Simulation summary

| Crystal | Symmetry | System | Theory | N off-site displacement Δr [Å] |
|---|---|---|---|---|
| zinc-blende ZnTe | - | substitutional N impurity at the Te site, charge -1 | r2SCAN | 0.01 |
| aluminum antimonide | F-43m, No. 216 | substitutional N impurity at the Sb site, charge -1, 1 unpaired electron | r2SCAN | 0.02 |